First-principles data

[PBE] C, ultrathin sheet, -1.5% uniaxial strain along the shortest lattice vector (remark: without LO-TO splitting): highest zone-center phonon = 1613 cm⁻¹
[MACE-MPA-0 (machine-learned potential)] magnesium zinc selenide Mg6ZnSe7 (R-3m, No. 166) (remark: without LO-TO splitting): highest zone-center phonon = 329 cm⁻¹
[PBE] alpha-Hf (remark: without LO-TO splitting): highest zone-center phonon = 97 cm⁻¹
[PBEsol] SnGeSTe (R3m, No. 160) (remark: without LO-TO splitting): highest zone-center phonon = 194 cm⁻¹